First-principles data

| crystal | case | functional | remark | smallest-magnitude principal value of the ¹⁴N hyperfine tensor [MHz] | ¹⁴N principal hyperfine coupling constant (middle by magnitude) [MHz] | ¹⁴N hyperfine A-tensor eigenvalue with the largest absolute value [MHz] | core polarisation term of the ¹⁴N isotropic HFCC [MHz] |
|---|---|---|---|---|---|---|---|
| AlN | Si_Al–Va_N complex, charge -1, spin 1/2, about Cs symmetry, nucleus: N with 1 Si at 1.87 Å and 3 Al at 1.90 to 1.93 Å, 4.13 Å from the atom with the most spin, mean of 2 alike | HSE06 | - | 7.94 | 7.99 | 10.3 | -0.56 |
| GaN | O_N–Va_N complex, charge +1, spin 1/2, about Cs symmetry, nucleus: N with 4 Ga at 1.94 Å, 4.83 Å from the atom with the most spin, mean of 2 alike | HSE06 | - | 14.4 | 14.5 | 20.1 | -1.61 |
| c-BN | B_N, charge +3, spin 1/2, about C1 symmetry, nucleus: N with 4 B at 1.48 to 1.58 Å, 2.69 Å from the atom with the most spin | HSE06 | this charge is never the stable one | 2.37 | 2.40 | 8.62 | -1.72 |